At the r2SCAN, of the electrons alone, at long wavelengths level, pyrargyrite silver thioantimonite shows a refractive index of 2.813 and a birefringence of 0.191. Experimentally, it has a refractive index of 3.1 (pyrargyrite, at 589 nm) and a size of the birefringence of 0.203 (pyrargyrite, at 589 nm). At the r2SCAN+rVV10 level, Li₄Tl₂BeCl₁₂ [P1] shows a formation energy of -1.53 eV per atom.